Calculated properties

MPB, on r²SCAN with the gap of HSE06 run on Ga2O3 in Cmc21 finished: min. pitch of two adjacent waveguides operating at 450 nm = 1365 nm
MPB, on r²SCAN run on Sr₅Nb₄O₁₅ in P3̄m1, gap: own, wavelength: 450, height: 90 finished: min. pitch of two adjacent waveguides operating at 450 nm = 583 nm
an index that was given by hand run on Cs2Mg2W3O12 in P213, gap: HSE06, wavelength: 450, height: 90 (remark: with an index that was given by hand) finished: min. pitch of two adjacent waveguides operating at 450 nm = 1190 nm, maximum refractive index over all polarization directions at a wavelength of 450 nm = 1.80
MPB, on r²SCAN with the gap of HSE06 run on Ba₃ZnNb₂O₉ in P3̄m1 finished: min. pitch of two adjacent waveguides operating at 450 nm = 669 nm
MPB, on r²SCAN with the gap of HSE06 run on Mg₂WO₅ in Cmcm finished: min. pitch of two adjacent waveguides operating at 450 nm = 735 nm
MPB, on r²SCAN with the gap of HSE06 run on YTa₇O₁₉ in P6̄c2 finished: min. pitch of two adjacent waveguides operating at 450 nm = 641 nm
MPB, on r²SCAN with the gap of HSE06 run on Mg₃WO₆ in R3̄ finished: min. pitch of two adjacent waveguides operating at 450 nm = 783 nm
MPB, on r²SCAN with the gap of HSE06 run on RaYInO₄ in Pca2₁ finished: min. pitch of two adjacent waveguides operating at 450 nm = 782 nm
MPB, on r²SCAN with the gap of HSE06 run on hexagonal YInO₃ in P6₃cm finished: min. pitch of two adjacent waveguides operating at 450 nm = 825 nm
MPB, on r²SCAN with the gap of HSE06 run on Ca3Ga4O9 in Cmm2 finished: min. pitch of two adjacent waveguides operating at 450 nm = 1110 nm
MPB, on r²SCAN with the gap of HSE06 run on tetragonal perovskite SrHfO₃ finished: min. pitch of two adjacent waveguides operating at 450 nm = 840 nm
MPB, on r²SCAN with the gap of HSE06 run on Sr₃ZnTa₂O₉ in P3̄m1 finished: min. pitch of two adjacent waveguides operating at 450 nm = 791 nm
MPB, on r²SCAN with the gap of HSE06 run on cubic BaZrO₃ finished: min. pitch of two adjacent waveguides operating at 450 nm = 762 nm
MPB, on r²SCAN with the gap of HSE06 run on CaSnO₃ in I4/mcm finished: min. pitch of two adjacent waveguides operating at 450 nm = 893 nm
MPB, on r²SCAN with the gap of HSE06 run on SrBi₂Ta₂O₉ in I4/mmm finished: min. pitch of two adjacent waveguides operating at 450 nm = 592 nm